First-principles data

| formula | space group | system | theory | surface energy [J/m2] |
|---|---|---|---|---|
| Ti-Ta-Al compound TiTaAl₂ | P4/mmm | (221) surface plane | r2SCAN | 2.22 |